Simulation summary

Task: estimate the r2SCAN+rVV10 result for CsK2PbCl5 (space group Immm).
Answer: K quadrupolar coupling constant C_Q (absolute value) 2.07 MHz, highest K NQR frequency 1.08 MHz, zz component of the Pb electric-field-gradient tensor in its principal axis system 4.64 ×10²¹ V/m² and asymmetry parameter of the electric field gradient at Pb 0.14

Task: estimate the r²SCAN result for Ba4LaNb3O15Ti (space group P3m1, trigonal).
Answer: occupation n_5p per Ba atom 5.9, barycentre of the filled part of the Ba 5p band referenced to the valence band edge E_v -10.21 eV, occupation n_5d per La atom 1.1, barycentre of the filled part of the La 5d band referenced to the valence band edge E_v -2.57 eV, occupation n_4f per La atom 0.2 and barycentre of the filled part of the La 4f band referenced to the valence band edge E_v -1.55 eV